First-principles data

formula; case; theory; remark; size of the quadrupole coupling C_Q of ²H (mean over the 4 sites where its O is bonded to 1 In and 1 Ga) [MHz]; size of the quadrupole coupling C_Q of ²H (mean over the 3 sites where its O is bonded to 1 In and 1 Zn) [MHz]; size of the quadrupole coupling C_Q of ²H (mean over the 3 sites where its O is bonded to 1 In and 2 Zn) [MHz]
a-InGaZnO₄ (cooling rate 3 K/ps); "hydroxyl's H at interstitial H (charge -1; with two electrons trapped on metals)"; HSE06 on r2SCAN geometries; "such values missed their lab check, which had only other elements; a learned potential made the glass; some sites may ionize in a larger cell; some sites aren't minima in HSE06; most sites include a lasting rearrangement of the glass; most sites are probably less stable than at charge +1"; 0.272; 0.274; 0.212